crystal  space group  theory  result
Li6CuF8  I4/mmm  r²SCAN+U  volume 9.0 Å³/atom
MgGaSi  Pnma  DFT (r2SCAN)  quadrupole coupling size (Ga) 8.10 MHz; highest NQR line (Ga) 4.60 MHz; field gradient Vzz (Si) 2.42 ×10²¹ V/m²; field gradient's asymmetry (Si) 0.84
BaAsH  P2<sub>1</sub>/m  r²SCAN+rVV10  electron density of states mass 0.81 m_e; effective density of conduction states at 300 K 1.8e+19 per cm³; distance to the next conduction band 0.00 eV; hole mass 0.46 m_e; hole density of states mass 0.71 m_e; effective density of valence states at 300 K 1.5e+19 per cm³
BaMg<sub>5</sub>  F-43m  DFT (r2SCAN)  volume 28.6 Å³/atom
Ca<sub>2</sub>Rh<sub>3</sub>Si<sub>5</sub>  C2/c  DFT (r2SCAN)  mean Bader basin volume (Ca) 12.4 Å³; mean Bader basin volume (Rh) 20.5 Å³; mean Bader basin volume (Si) 15.6 Å³
KCuScF<sub>6</sub>  C2  DFT (r2SCAN)  electron density of states mass 17 m_e; effective density of conduction states at 300 K 1.8e+21 per cm³; distance to the next conduction band of its spin 3.36 eV; distance to the conduction bottom of the other spin 3.40 eV; hole density of states mass 19 m_e; effective density of valence states at 300 K 2.1e+21 per cm³
YRu<sub>2</sub>Ga<sub>2</sub>C  P4/mmm  DFT (r2SCAN)  field gradient Vzz (Y) -1.79 ×10²¹ V/m²; field gradient's asymmetry (Y) 0.00; field gradient Vzz (Ru) 2.91 ×10²¹ V/m²; field gradient's asymmetry (Ru) 0.87; quadrupole coupling size (Ru) 32.3 MHz; highest NQR line (Ru) 8.75 MHz
Pb2CdI6  P-31m  r²SCAN+rVV10  electron mass (in the ab plane) 0.58 m_e; electron mass (along c) 0.86 m_e
CaCoGe2O6  C2/c  r²SCAN+U  distance to the next valence band of its spin 0.02 eV
Y<sub>9</sub>Mg<sub>5</sub>Rh<sub>4</sub>  P4/mmm  DFT (r2SCAN)  shear modulus 27.1 GPa; Young's modulus 70.5 GPa; Poisson ratio 0.30; density 4.98 g/cm³; hydrostatic bulk modulus 58.9 GPa; universal anisotropy index 0.70
Cr(NH<sub>3</sub>)<sub>2</sub>F<sub>3</sub>  C2/m  r²SCAN+U+rVV10  volume 8.1 Å³/atom
CePtGa  Pnma  DFT (r2SCAN)  electrons per atom (filled shells, Ga 4s) 1.2; band centre from the Fermi level (filled shells, Ga 4s) -6.47 eV; electrons per atom (filled shells, Ga 4p) 2.0; band centre from the Fermi level (filled shells, Ga 4p) -2.66 eV
Mn5Rh6In  Immm  DFT (r2SCAN)  states at the Fermi level per eV per atom of its element (Mn 3d) 0.34; states at the Fermi level per eV per atom of its element (Rh 4d) 0.69; states at the Fermi level per eV per atom of its element (In 5s) 0.043; states at the Fermi level per eV per atom of its element (In 5p) 0.24
BaSrZn4  Immm  DFT (r2SCAN)  width of hyperbolic range 0.00 eV; mean interband ε2 from 800 to 2500 nm 34
C<sub>5</sub>H<sub>5</sub>NO<sub>3</sub>SZn  P2<sub>1</sub>/c  r²SCAN+rVV10 shifted to the HSE06 gap  onset of direct absorption at 1 per μm 4.35 eV; computed onset above band gap 0.30 eV; onset of direct absorption at 10 per μm 5.37 eV; direct absorption at 589 nm 0.00 per μm; efficiency of an ideal solar cell 0.5 μm thick by direct absorption 0.0 %
BaIrO₆Ti  P312, #149  DFT (r2SCAN)  quadrupole coupling size (Ti) 4.68 MHz; highest NQR line (Ti) 1.00 MHz; field gradient Vzz (O) 6.74 ×10²¹ V/m²; field gradient's asymmetry (O) 0.29; quadrupole coupling size (O) 4.17 MHz; highest NQR line (O) 1.23 MHz